## LaPd2PtSi in P4mm
r2SCAN results
plasma energy: 4.32 eV
rms band velocity at the Fermi level: 5.08 ×10⁵ m/s
ρ_0λ product: 15.2 ×10⁻¹⁶ Ω m²
smallest intraband plasma frequency: 3.58 eV
maximum Drude plasma frequency: 5.49 eV
resistivity–mean free path product along the best axis: 9.73 ×10⁻¹⁶ Ω m²

## tetragonal Co4Fe in I4/mmm
r2SCAN results
plasma energy: 7.38 eV
rms band velocity at the Fermi level: 5.46 ×10⁵ m/s
ρ_0λ product: 6.62 ×10⁻¹⁶ Ω m²
smallest intraband plasma frequency: 7.20 eV
maximum Drude plasma frequency: 7.47 eV
resistivity–mean free path product along the best axis: 5.98 ×10⁻¹⁶ Ω m²

## triclinic In3Ru2La2 in P-1
r2SCAN results
plasma energy: 2.44 eV
rms band velocity at the Fermi level: 4.01 ×10⁵ m/s
ρ_0λ product: 35.8 ×10⁻¹⁶ Ω m²
smallest intraband plasma frequency: 1.87 eV
maximum Drude plasma frequency: 3.07 eV
resistivity–mean free path product along the best axis: 24.1 ×10⁻¹⁶ Ω m²

## monoclinic In21Pd10Pr4 in C2/m
r2SCAN results
plasma energy: 3.37 eV
rms band velocity at the Fermi level: 5.39 ×10⁵ m/s
ρ_0λ product: 25.1 ×10⁻¹⁶ Ω m²
smallest intraband plasma frequency: 1.90 eV
maximum Drude plasma frequency: 5.07 eV
resistivity–mean free path product along the best axis: 11.7 ×10⁻¹⁶ Ω m²

## orthorhombic V2Ta3B6 in Cmmm
r2SCAN results
plasma energy: 4.52 eV
rms band velocity at the Fermi level: 5.24 ×10⁵ m/s
ρ_0λ product: 13.3 ×10⁻¹⁶ Ω m²
smallest intraband plasma frequency: 4.23 eV
maximum Drude plasma frequency: 4.68 eV
resistivity–mean free path product along the best axis: 12.4 ×10⁻¹⁶ Ω m²

## Li3SmBi2 in P-3m1
r2SCAN results
plasma energy: 0.52 eV
rms band velocity at the Fermi level: 3.08 ×10⁵ m/s
ρ_0λ product: 604 ×10⁻¹⁶ Ω m²
smallest intraband plasma frequency: 0.42 eV
maximum Drude plasma frequency: 0.69 eV
resistivity–mean free path product along the best axis: 414 ×10⁻¹⁶ Ω m²

## Y7Zn3 in Amm2
r2SCAN results
plasma energy: 1.94 eV
rms band velocity at the Fermi level: 1.91 ×10⁵ m/s
ρ_0λ product: 29.1 ×10⁻¹⁶ Ω m²
smallest intraband plasma frequency: 1.11 eV
maximum Drude plasma frequency: 2.45 eV
resistivity–mean free path product along the best axis: 21.1 ×10⁻¹⁶ Ω m²

## hexagonal TlZnGd in P63/mmc
r2SCAN results
plasma energy: 3.97 eV
rms band velocity at the Fermi level: 5.57 ×10⁵ m/s
ρ_0λ product: 18.4 ×10⁻¹⁶ Ω m²
smallest intraband plasma frequency: 3.48 eV
maximum Drude plasma frequency: 4.82 eV
resistivity–mean free path product along the best axis: 13.0 ×10⁻¹⁶ Ω m²

## rhombohedral GaCuIrBa in R3m
r2SCAN results
plasma energy: 4.44 eV
rms band velocity at the Fermi level: 5.77 ×10⁵ m/s
ρ_0λ product: 15.6 ×10⁻¹⁶ Ω m²
smallest intraband plasma frequency: 2.27 eV
maximum Drude plasma frequency: 5.19 eV
resistivity–mean free path product along the best axis: 11.8 ×10⁻¹⁶ Ω m²

## tetragonal Sn4VHf in I4/mcm
r2SCAN results
plasma energy: 3.25 eV
rms band velocity at the Fermi level: 4.64 ×10⁵ m/s
ρ_0λ product: 23.3 ×10⁻¹⁶ Ω m²
smallest intraband plasma frequency: 3.14 eV
maximum Drude plasma frequency: 3.45 eV
resistivity–mean free path product along the best axis: 20.5 ×10⁻¹⁶ Ω m²

## orthorhombic In3Rh4La2 in Cmce
r2SCAN results
plasma energy: 2.14 eV
rms band velocity at the Fermi level: 3.00 ×10⁵ m/s
ρ_0λ product: 35.0 ×10⁻¹⁶ Ω m²
smallest intraband plasma frequency: 1.98 eV
maximum Drude plasma frequency: 2.39 eV
resistivity–mean free path product along the best axis: 30.1 ×10⁻¹⁶ Ω m²

## La2FeIr4P3 in P-4m2
r2SCAN results
plasma energy: 2.00 eV
rms band velocity at the Fermi level: 2.92 ×10⁵ m/s
ρ_0λ product: 37.4 ×10⁻¹⁶ Ω m²
smallest intraband plasma frequency: 1.19 eV
maximum Drude plasma frequency: 2.30 eV
resistivity–mean free path product along the best axis: 28.6 ×10⁻¹⁶ Ω m²

## KNp2Se6 in Immm
r²SCAN+rVV10 results
plasma energy: 0.88 eV
rms band velocity at the Fermi level: 1.53 ×10⁵ m/s
ρ_0λ product: 108 ×10⁻¹⁶ Ω m²
smallest intraband plasma frequency: 0.14 eV
maximum Drude plasma frequency: 1.42 eV
resistivity–mean free path product along the best axis: 42.3 ×10⁻¹⁶ Ω m²

## rhombohedral ZnAg6Mg8 in R-3
r2SCAN results
plasma energy: 6.16 eV
rms band velocity at the Fermi level: 8.38 ×10⁵ m/s
ρ_0λ product: 11.6 ×10⁻¹⁶ Ω m²
smallest intraband plasma frequency: 6.01 eV
maximum Drude plasma frequency: 6.24 eV
resistivity–mean free path product along the best axis: 11.6 ×10⁻¹⁶ Ω m²

## orthorhombic Al7Ag5 in Amm2
r2SCAN results
plasma energy: 6.47 eV
rms band velocity at the Fermi level: 9.55 ×10⁵ m/s
ρ_0λ product: 11.9 ×10⁻¹⁶ Ω m²
smallest intraband plasma frequency: 5.68 eV
maximum Drude plasma frequency: 7.19 eV
resistivity–mean free path product along the best axis: 10.0 ×10⁻¹⁶ Ω m²

## Ir2AgZn9 in P4/mmm
r2SCAN results
plasma energy: 5.75 eV
rms band velocity at the Fermi level: 8.19 ×10⁵ m/s
ρ_0λ product: 12.7 ×10⁻¹⁶ Ω m²
smallest intraband plasma frequency: 4.19 eV
maximum Drude plasma frequency: 6.38 eV
resistivity–mean free path product along the best axis: 10.5 ×10⁻¹⁶ Ω m²